{"compound": "C4MoTi2Zr", "space_group": "C2/m", "method": "MACE-MPA-0 (machine-learned potential)", "bulk modulus [GPa]": 278}
{"compound": "cubic perovskite barium plumbate", "method": "PET-OMat-S (machine-learned potential)", "bulk modulus [GPa]": 101}
{"compound": "half-Heusler lithium zinc phosphide", "method": "r²SCAN+D3(BJ)", "bulk modulus [GPa]": 73}
{"compound": "GaInN2", "space_group": "P3m1", "method": "PET-MAD-S 1.6 (machine-learned potential)", "bulk modulus [GPa]": 159}
{"compound": "tungsten monoxide (WO)", "space_group": "Pm-3m", "method": "MACE-MPA-0 (machine-learned potential)", "bulk modulus [GPa]": 136}
{"compound": "PtCd2", "space_group": "Fm-3m", "method": "PBEsol", "bulk modulus [GPa]": 98}
{"compound": "FeLaO4Zn", "space_group": "R3m", "method": "PET-OMat-S (machine-learned potential)", "bulk modulus [GPa]": 125}
{"compound": "PNbAs2I2", "space_group": "Imm2", "method": "PET-OMAD-S (machine-learned potential)", "bulk modulus [GPa]": 20}
{"compound": "simple cubic tin", "method": "r2SCAN", "bulk modulus [GPa]": 54, "expt.": "Sn (I41/amd): bulk modulus 58.2 GPa (cast)"}
{"compound": "zinc germanium nitride (ZnGeN2)", "space_group": "R3m", "method": "PET-OMAD-S+D3(BJ) (machine-learned potential)", "bulk modulus [GPa]": 167}
{"compound": "BiLuOS2", "space_group": "P4/nmm", "method": "r²SCAN+D3(BJ)", "bulk modulus [GPa]": 74}
{"compound": "MgHg2SeTe2", "space_group": "P3m1", "system": "on the lattice of MgCd2SeTe2", "method": "PBE", "bulk modulus [GPa]": 39}